DFT results

We ran optB88-vdW on WNbS₄ [R3m, #160] (remark: doubtful: it includes the strain energy of another functional's geometry) and found that its enthalpy of formation is -1.18 eV atom⁻¹. When TiC [P6̄m2, #187] is calculated with MS-B86bl, the enthalpy of formation is -0.20 eV atom⁻¹. In the lab, TiC (Fm-3m) shows a formation enthalpy of -44.1 kcal/mol (298 K).